Computed values

With BEEF-vdW, we obtain for delafossite AgAlO₂ in R3̄m an onset of strong absorption (10 per μm) of 3.151 eV, a reflectance at 589 nm of 19.61 %, a refractive index at 589 nm of 2.590, an extinction coefficient at 589 nm of 0.000, a refractive index at 193 nm of 0.931 and an extinction coefficient at 193 nm of 0.804. With MS-B86bl, we obtain for RaNa₂SiS₄ in I4̄2m an onset of strong absorption (10 per μm) of 4.549 eV, a reflectance at 589 nm of 12.77 %, a refractive index at 589 nm of 2.112, an extinction coefficient at 589 nm of 0.000, a refractive index at 193 nm of 2.310 and an extinction coefficient at 193 nm of 1.315. Calculations on Si₂Sb₂TeS₅ in P1 with r2SCAN+D3(BJ) yield an onset of strong absorption (10 per μm) of 1.909 eV, a reflectance at 589 nm of 38.38 %, a refractive index at 589 nm of 4.138, an extinction coefficient at 589 nm of 0.680, a refractive index at 193 nm of 1.796 and an extinction coefficient at 193 nm of 1.677. With MN12-SX, we obtain for CsTlK₂S₂ in Pmn2₁ an onset of strong absorption (10 per μm) of 2.897 eV, a reflectance at 589 nm of 16.78 %, a refractive index at 589 nm of 2.388, an extinction coefficient at 589 nm of 0.000, a refractive index at 193 nm of 1.273 and an extinction coefficient at 193 nm of 1.025. With TM, we obtain for FeIn₃ in P4₂/mnm an onset of strong absorption (10 per μm) of 0.661 eV, a reflectance at 589 nm of 54.06 %, a refractive index at 589 nm of 5.610, an extinction coefficient at 589 nm of 2.270, a refractive index at 193 nm of 0.501 and an extinction coefficient at 193 nm of 2.256. With optB86b-vdW, we obtain for Sn₂Ge₃STe₄ in Cm an onset of strong absorption (10 per μm) of 0.932 eV, a reflectance at 589 nm of 70.98 %, a refractive index at 589 nm of 4.164, an extinction coefficient at 589 nm of 5.544, a refractive index at 193 nm of 0.918 and an extinction coefficient at 193 nm of 1.867. With DFT-HSE06, we obtain for Ga₅BAs₆ in Pm an onset of strong absorption (10 per μm) of 2.663 eV, a reflectance at 589 nm of 32.47 %, a refractive index at 589 nm of 3.644, an extinction coefficient at 589 nm of 0.129, a refractive index at 193 nm of 1.838 and an extinction coefficient at 193 nm of 3.033. With MS2, we obtain for Sb4SiSe4S4 in Imm2 an onset of strong absorption (10 per μm) of 1.775 eV, a reflectance at 589 nm of 37.98 %, a refractive index at 589 nm of 4.123, an extinction coefficient at 589 nm of 0.590, a refractive index at 193 nm of 1.293 and an extinction coefficient at 193 nm of 1.798. With DFT-PBEsol, we obtain for Si₂AsNO in P2₁ an onset of strong absorption (10 per μm) of 2.836 eV, a reflectance at 589 nm of 23.91 %, a refractive index at 589 nm of 2.914, an extinction coefficient at 589 nm of 0.000, a refractive index at 193 nm of 1.904 and an extinction coefficient at 193 nm of 1.546. Calculations on CsHg₂TlTe₄ in I222 with PBEsol+D3(BJ) (remark: doubtful: it relaxed to a cell whose proportions differ from the given one's by over 8%) yield an onset of strong absorption (10 per μm) of 1.418 eV, a reflectance at 589 nm of 40.87 %, a refractive index at 589 nm of 4.071, an extinction coefficient at 589 nm of 1.350, a refractive index at 193 nm of 1.305 and an extinction coefficient at 193 nm of 1.825. Calculations on scheelite YNbO₄ with HLE16 yield an onset of strong absorption (10 per μm) of 4.101 eV, a reflectance at 589 nm of 15.02 %, a refractive index at 589 nm of 2.266, an extinction coefficient at 589 nm of 0.000, a refractive index at 193 nm of 2.394 and an extinction coefficient at 193 nm of 0.776. With HSE12, we obtain for VSe₂H in R3m an onset of strong absorption (10 per μm) of 2.588 eV, a reflectance at 589 nm of 37.95 %, a refractive index at 589 nm of 4.208, an extinction coefficient at 589 nm of 0.000, a refractive index at 193 nm of 1.216 and an extinction coefficient at 193 nm of 2.623.